trigonal AlB2P2Sb (P3m1) by HSE06@PBE → computed smallest direct gap 1.576 eV
orthorhombic AlAsBN (Pmm2), on the lattice of AlBNP by r2SCAN+rVV10 → computed band gap 0.0 eV